Simulation summary

Task: estimate the PBEsol+DMFT at 600 K with a fixed double counting result for GeMn5 (Cmmm).
Answer: magnetic-ion PDOS normalized to the total DOS at the poorer DMFT gap edge (0 when the gap is absent or determined by a wide band) 0.00 % and average long-lived magnetic moment of the Mn atoms from DMFT 3.10 Bohr magnetons

Q: What does r2SCAN meta-GGA give for AlCo2Fe2 (R-3m)?
A: The elastic shear modulus is 106 GPa and the E-modulus is 265 GPa.